First-principles data

We ran r2SCAN on Hf incorporated on the C sublattice (HfC) in 3C-SiC (space group F-43m) (charge state 0, optimized geometry with off-center Hf, similar to an interstitial-vacancy complex) and found that its hafnium–carbon separation (3 closest C atoms neighbouring Hf or its initial position) is 2.35 angstrom, its spring constant for stretching between hafnium and each of the 3 closest carbon atoms adjacent to it or to its initial position is 5.4 eV/Å², its hafnium–silicon separation (3 closest Si atoms neighbouring Hf or its initial position) is 2.35 angstrom, its spring constant for stretching between hafnium and each of the 3 closest silicon atoms adjacent to it or to its initial position is 16.5 eV/Å², its distance r(Hf–Si) to the 4th nearest Si (counting atoms neighbouring Hf or its site before relaxation) is 2.73 angstrom and its radial force constant for the 4th shortest Hf–Si contact (counting Si atoms neighbouring Hf or its unrelaxed site) is 4.4 eV/Å².